Computed values

In the lab, ZnSiO3 (phase not stated) shows a formation enthalpy of -294.6 kcal/mol (298 K). Within r²SCAN, ZnSiO3 ilmenite is found to have a formation energy of -2.4 eV/atom. monoclinic B3PAsSb in Cm was studied in r2SCAN+D3(BJ) (remark: doubtful: it includes the strain energy of another functional's geometry), where its formation energy equals 0.0 eV/atom.